DFT results

Crystal & Space group & Case & Functional & Result \\
\hline
YCo4Ni8 & C2/m & neutral Co-on-Ni antisite (10-fold site), 26-atom cell, from the pure elements & DFT-PBEsol & formation energy 0.09 eV \\
Ir₅Ta₃ & Cmmm, #65 & point defect Ag_Ir (site 1 of 3), 1 out of 20 & DFT (r2SCAN) & density of states within about 0.4 eV of the Fermi level 0.643 states/eV per atom \\
AlAsB₂P₂ & - & (100) slab, slab thickness of about 9 Å, surface indexed in the ordered cell & DFT-PBEsol & work function 4.92 eV \\
InPd₂RhSc₄ & R3̄m, #166 & point defect Au_Pd, 1 out of 8 & DFT-PBEsol & density of states within about 0.4 eV of the Fermi level 0.673 states/eV per atom \\
Mo2Si3C5 & Imm2 & (010) surface, 15.3 Å film & MS1 & computed band gap 0.00 eV \\
MgCdZn2O4 & I-42m & neutral Cd vacancy, 32-atom cell & LAK & net spin moment of the cell 2 μB; largest spin moment on one atom 0.423 μB \\
BaSrPdGa & R3m & (11-20) surface, 8.9 Å film & MVS & density of states within about 0.2 eV of the Fermi level 0.894 states/eV per atom \\
Al2TaNbO8 & C2 & neutral O vacancy (site 1 of 4), 24-atom cell & DFT-PBEsol & computed widest gap near the Fermi level 1.820 eV; computed gap between filled and empty levels 0.925 eV \\
Mo₃Ta₃W₂ & Immm, #71 & - & DFT-PBEsol & density of states within about 0.2 eV of the Fermi level 0.450 states/eV per atom \\
K₂MnCl₆ (potassium hexachloromanganate(IV)) & Fm3̄m, #225 & - & DFT (r2SCAN) & largest spin moment on one atom 3.063 μB \\
CoFe₄Ge₂ & R3̄m, #166 & neutral point defect Ge_Fe (next to 1 Co, 9 Fe and 4 Ge), 28 atoms/cell & DFT (r2SCAN) & density of states within about 0.4 eV of the Fermi level 0.548 states/eV per atom; spin polarisation near the Fermi level -37.48 %; net spin moment of the cell 41.09 μB; largest spin moment on one atom 2.827 μB \\
ClCuSe₂ & P2₁/c, #14 & atomically thin sheet, 2-layer & PET-OMat-S+D3(BJ) (machine-learned potential) & cleavage energy 0.38 J/m² \\
AgHgIS(010) slab & P2₁2₁2₁, #19 & slab thickness = 3.8 Å & TASK & electron affinity 2.85 eV \\
AlIn₂P₃ & P3m1, #156 & - & r2SCAN0 & computed widest gap near the Fermi level 2.925 eV; computed gap between filled and empty levels 2.925 eV \\
Ta5Mo2 & R-3m & (0001) surface, 19.5 Å film & r2SCAN+SOC & surface energy 3.50 J/m² \\
AgAuBr₂Cl₄Cs₂ & Fmmm, #69 & - & optB88-vdW & energy of mixing from Cs2AgAuCl6 and Cs2AgAuBr6 in the I4/mmm structure 4.642 meV/atom \\